Calculated properties

According to r2SCAN+rVV10, BeB2 [F-43m] has a cell volume per atom of 6.7 Å³/atom. At the r2SCAN level, Fe2WSi [P3m1] shows a cell volume per atom of 12.4 Å³/atom. At the r2SCAN level, RbFe2Se3 [Cmcm] shows a cell volume per atom of 27.1 Å³/atom. According to r2SCAN, triclinic Al1 Ba1 N7 O2 Si5 [P1] has a cell volume per atom of 12.2 Å³/atom.